First-principles data

Crystal, Symmetry, System, Functional, Remark, Result
AgRb₂VO₄, "I-42m, tetragonal", at 2.5 GPa, HSE06+BSE, -, binding energy of the first direct exciton 1.908 eV; energy of the lowest optically active exciton 2.384 eV
InMoO₄F, "C2/m, monoclinic", +1.5% uniaxial strain along [001], HSE06+BSE, "doubtful: the k-points may have missed a band edge, or a crossing of bands", binding energy of the first direct exciton 2.215 eV